Computed values

Within rev-vdW-DF2//r²SCAN+rVV10, the reaction NH2* + BuPO3H2 → O2P(OH)Bu* + NH3 (BuPO3H2 = butylphosphonic acid) on AlN(0001) with 0.75 ML NH2 + 0.25 ML NH3 on the surface Al atoms (slab cell with a surface area of 1.00 nm²) (remark: r2SCAN+rVV10 missed its lab check on barriers; a higher saddle may lie on the way; the polar slab has an unscreened field) is found to have an activation energy E_a referenced to the adsorbed state of 3.04 eV and an apparent barrier (transition state vs. separated reactants) of 2.09 eV.
The Al_{i} defect in PdAl (P2_13) (lowest-energy non-dumbbell interstitial found, in an open site) was studied in RPBE + dilute-defect thermodynamics (remark: not checked against measurements), where its E_f^eff (300 °C, stoichiometric) equals 3.41 eV, its apparent activation energy of defect formation at 300 °C for a 0.2 at.% Al excess equals 2.70 eV and its apparent activation energy of defect formation at 300 °C for a 0.2 at.% Pd excess equals 4.13 eV.
A Zn atom (in C2H5Zn; bonded to C, and to Ge of the surface) of reacted ZnEt2 (split into C2H5Zn (on Ge) and C2H5 (on Ge)) on bare Ge(100) slab with p(2×2) dimer buckling (areal coverage of 0.78 per square nanometer) was studied in PBEsol ΔSCF on r²SCAN+rVV10 geometries (remark: not checked against measurements; other products may be lower), where its core-level Zn 2p3/2 binding-energy shift (relative to Zn bonded to 2 C in gaseous ZnEt2) equals -1.59 eV.
the elementary step SiCl2OC(CH3)(CHC(CH3)(O))* → SiClOC(CH3)(CHC(CH3)(O))* + Cl* over the Si-terminated NiSi2(111) slab was studied in r²SCAN+rVV10//rev-vdW-DF2 (remark: the same calculation in rev-vdW-DF2 missed its lab check), where its E_TS − E_IS, with the adsorbed reactant as initial state equals 0.71 eV.
A Ga atom (bonded to 4 O; 3.67 Å from the defect) at an O vacancy (charge 0; the missing O was bonded to 2 In and 1 Ga; nearest metals In at 1.5 Å, Ga at 1.9 Å, Zn at 3.0 Å, In at 3.1 Å and Ga at 3.4 Å) in a-InGaZnO4 at a low density of 4.75 g/cm³ was studied in HSE06 on r²SCAN geometries (remark: such values missed their lab check; a learned potential made the glass; includes a lasting rearrangement of the glass), where its nuclear quadrupole coupling constant C_Q of ⁷¹Ga equals -24.3 MHz.
Within r²SCAN+rVV10, a ruthenium adatom on gold (111) (remark: this method missed its lab check on barriers) is found to have an E_d (hopping, easiest direction) of 0.086 eV.
Within B2GP-PLYP-D3(BJ)//ωB97X-D3(BJ), the reaction WO(NH2)2(g) + e⁻ → WO(NH2)(g) + NH2⁻(g) (remark: not checked against measurements) is found to have a thermochemical threshold E_th(0 K) of 4.08 eV.
The reaction O-Sn(NMe2)3* + OH → O-Sn(NMe2)2(OH)* + NMe2 (ligand's substitution by a radical; following O-H* + Sn(NMe2)4 → O-Sn(NMe2)3* + HNMe2; the grafted Sn is bonded to one O of the surface) on α-cristobalite SiO2(101) with 4.9 single silanols per nm² (1.63 nm² cell) was studied in RPBE//r²SCAN+rVV10 (remark: not checked against measurements; the saddle may be that of another motion), where its apparent activation energy (TS relative to the separated reactants) equals -1.35 eV and its energy barrier of the reverse surface reaction, from adsorbed products equals 0.46 eV.